PbSnSSe in R3m (-2% biaxial strain in the (0001) plane) was studied in r2SCAN meta-GGA, where its E_strain equals 5.792 meV per atom and its avg. in-plane stress (+ = tension) equals -1.697 GPa.

Within DFT (PBEsol), MnSnAl in #131 (keeping the MnGaAl lattice) is found to have a lowest zone-center optical phonon frequency (negative if imaginary) of 57.84 cm^-1.

Mn4Ni4BiSb3 in #215 was studied in r2SCAN meta-GGA, where its lowest zone-center optical phonon frequency (negative if imaginary) equals 93.17 cm^-1.

Within DFT (PBEsol), NiPtAl2 in #123 ([001] axis strained uniaxially by -1.6%) is found to have a V/N of 13.1 Å^3/atom.

Sb3AlN3P in P3m1 was studied in r2SCAN meta-GGA, where its ΔHf equals 0.17 eV atom⁻¹.

Within r2SCAN meta-GGA, Ga7P2As3Sb2 in R3m is found to have a ΔHf of -0.36 eV atom⁻¹.

KNa2Au3SbP in #160 was studied in SCAN, where its directionally averaged hole effective mass (harmonic mean) equals 0.186 m_e.

alpha-GeTe in R3m (-1% uniaxial strain along [1-100]) was studied in MN12-SX, where its theoretical minimum direct energy gap equals 1.718 eV.

Ga3Al5Sb8 in #160 was studied in DFT (PBEsol), where its V/N equals 28.9 Å^3/atom.

WCo2 in #71 was studied in DFT (PBEsol) (remark: without LO-TO splitting), where its highest-frequency Γ mode without LO–TO splitting equals 240 cm^-1.

In2Al2NSb3 in #156 was studied in PET-MAD-S 1.6 (machine-learned potential), where its lowest zone-center optical phonon frequency (negative if imaginary) equals 34.12 cm^-1.

Within r2SCAN meta-GGA, GaAl3N3As in #6 is found to have a ΔHf of -0.82 eV atom⁻¹.

Cu2HgSnSe2Te2 in #42 ([010] axis strained uniaxially by +1%) was studied in r2SCAN meta-GGA (remark: without LO-TO splitting), where its highest-frequency Γ mode without LO–TO splitting equals 206 cm^-1.

Cd3ZnS3Te in #160 was studied in PET-OMAD-S (machine-learned potential), where its V/N equals 25.4 Å^3/atom.

CsRb5Au2Br4 in #12 was studied in evGW0@PBEsol, where its theoretical VBM–CBM gap equals 5.55 eV.

SOCl2 (sulfurous dichloride) in #11 was studied in r2SCAN+D3(BJ), where its ΔHf equals -0.71 eV atom⁻¹.

L10 FePt in P4/mmm (at 3 GPa) was studied in DFT (PBEsol), where its lowest zone-center optical phonon frequency (negative if imaginary) equals 172.4 cm^-1.

BeO (beryllia) in #216 (-3% equibiaxial strain in (001)) was studied in Tersoff (force field), where its E_strain equals 18.99 meV per atom.

Gd2AsO2 in #139 was studied in DFT (PBEsol) (remark: without LO-TO splitting), where its highest-frequency Γ mode without LO–TO splitting equals 536 cm^-1.

V3SnC2 in #194 was studied in r2SCAN+rVV10, where its V/N equals 11.7 Å^3/atom.

Within SevenNet-l3i5 (machine-learned potential), NaLiO2 in #187 is found to have a lowest zone-center optical phonon frequency (negative if imaginary) of 96.10 cm^-1.

CdWN2 in #194 was studied in HSE06 hybrid DFT, where its electronic density of states near the Fermi level (within about 0.2 eV) equals 0.071 states/eV per atom.

Within DFT (PBEsol), GaAl3As4 in R3m is found to have a theoretical minimum direct energy gap of 1.167 eV. Measurements on Ga0.25Al0.75As (alloy, F-43m) find a smallest direct gap of 2.42 eV (300 K, Schottky barrier photoresponse).

Within r2SCAN meta-GGA, W2IrRh in #65 is found to have a unit-cell edge length a of 5.503 Å, a b of 7.822 Å, a lattice parameter c of 2.757 Å, a mass per unit volume of 18.55 g/cm³ and an average nearest-neighbour interatomic distance of 2.752 Å.